Te-doped polar orthorhombic Hf0.5Zr0.5O2 (Pca2₁) with Te on 12.5% of cation sites (stress-free, one quasi-random Hf14Zr14Te4O64 cell, single domain, axis 1 the long one and 3 along the polarization as counted from fluorite) was studied in PBEsol (remark: not checked against measurements), where its piezoelectric constant e31 equals -1.53 C/m², its piezoelectric constant e32 equals -1.19 C/m², its piezoelectric constant e15 equals -0.38 C/m² and its piezoelectric constant e24 equals 0.62 C/m².
Within LDA, ZrO2 (polar orthorhombic, No. 29) doped with Y and V on 9.38% and 9.38% of the cation sites respectively (stress-free, one quasi-random Zr26Y3V3O64 cell, single domain, axis 1 the long one and 3 along the polarization as counted from fluorite) (remark: not checked against measurements) is found to have a piezoelectric constant e31 of -0.55 C/m², a piezoelectric constant e32 of -1.25 C/m², a piezoelectric constant e15 of -0.13 C/m² and a piezoelectric constant e24 of 0.87 C/m².
Within PBEsol, polar orthorhombic (Pca21) ZrO2 with La on 6.25% of the cation sites and compensating vacancies on 1.56% of the O sites ((001) film at -2% biaxial strain, one quasi-random Zr30La2O63 cell, single domain, axis 1 the long one and 3 along the polarization as counted from fluorite) (remark: not checked against measurements) is found to have a piezoelectric constant e31 of -0.74 C/m², a piezoelectric constant e32 of -1.95 C/m², a piezoelectric constant e15 of -0.05 C/m² and a piezoelectric constant e24 of 0.87 C/m².
Within HSE06, polar orthorhombic (Pca21) Hf0.25Zr0.75O2 with Gd on 12.5% of the cation sites and compensating vacancies on 3.12% of the O sites (stress-free, one quasi-random Zr21Hf7Gd4O62 cell, single domain, axis 1 the long one and 3 along the polarization as counted from fluorite) (remark: not checked against measurements; the polar phase is strongly distorted; a more distorted form of the stress-free polar phase is lower; linear only in small strains) is found to have a piezoelectric constant e31 of -1.15 C/m², a piezoelectric constant e32 of -0.88 C/m², a piezoelectric constant e15 of 0.06 C/m² and a piezoelectric constant e24 of 0.92 C/m².